{"compound": "orthorhombic BaCl₂", "space_group": "Pnma, orthorhombic", "system": "(010) face, 9.4 Å slab", "method": "PBEsol+D3", "remark": "doubtful: it includes the strain energy of another functional's geometry", "E_surf [J m⁻²]": 0.43}
{"compound": "Hf₂Ti₅N₇", "space_group": "P1̄, triclinic", "system": "neutral missing Hf atom, 28-atom supercell, referenced to the pure elements", "method": "PET-OMat-S (machine-learned potential)", "ΔE_f [eV]": 3.25}
{"compound": "Ta₂MoCo", "space_group": "Fm3̄m, cubic", "method": "PBE", "D(E) averaged from about 0.2 eV below to about 0.2 eV above E_F [states/eV per atom]": 0.736, "spin polarisation of the electronic states near the Fermi level [%]": 41.57, "largest on-site spin moment [Bohr magnetons]": 0.856}
{"compound": "B₂Te₅", "space_group": "I4/m, tetragonal", "system": "Zn-for-B substitution, 25% Zn doping", "method": "SCAN", "remark": "doubtful: the k-points may have missed a band edge, or a crossing of bands", "computed largest energy gap near the Fermi level [eV]": 0.884}
{"compound": "Ga₄AlP₅", "space_group": "R3m, rhombohedral", "system": "Sn-for-Ga substitution (site 4 of 4), 25% Sn doping", "method": "LDA", "remark": "doubtful", "total magnetization of the cell [Bohr magnetons]": 0.000, "largest on-site spin moment [Bohr magnetons]": 0.000}
{"compound": "CuGa2SiN4", "space_group": "P-6m2", "system": "(11-20) surface, 4.8 Å film", "method": "PBE", "remark": "doubtful: it includes the strain energy of another functional's geometry", "E_surf [J m⁻²]": 1.57}
{"compound": "CdCl₂", "space_group": "R3̄m, rhombohedral", "system": "freestanding sheet, 1L", "method": "rVV10", "CBM effective mass [m₀]": 0.46}
{"compound": "LiCu₃Al₄O₈", "space_group": "C2, monoclinic", "system": "Pb-for-Al substitution (site 1 of 3), sublattice concentration 1/8", "method": "r²SCAN", "total magnetization of the cell [Bohr magnetons]": 1, "largest on-site spin moment [Bohr magnetons]": 0.429}
{"compound": "RuPb₂", "space_group": "P4₂/mnm, tetragonal", "method": "PBE", "remark": "doubtful", "D(E) averaged from about 0.2 eV below to about 0.2 eV above E_F [states/eV per atom]": 0.351}
{"compound": "GaAlPAs", "space_group": "P3m1, trigonal", "system": "(112̄0) face, 7.9 Å slab", "method": "LDA", "remark": "doubtful: it includes the strain energy of another functional's geometry", "E_surf [J m⁻²]": 0.83}
{"compound": "InSbTe₃", "space_group": "R3m, rhombohedral", "system": "Br-for-Te substitution (next to 3 Sb), 16.7% Br doping", "method": "PBE+D3(BJ)", "a-axis length [Å]": 4.256, "lattice constant c [Å]": 30.02, "average bond length at the dopant site (3 nearest neighbors) [Å]": 3.038, "ΔV/V (per-atom volumes) [%]": 2.042}
{"compound": "GeSi₅", "space_group": "P2/m, monoclinic", "system": "N-for-Ge substitution, sublattice concentration 1/4", "method": "PBEsol", "substitution energy E_sub [eV]": 1.25}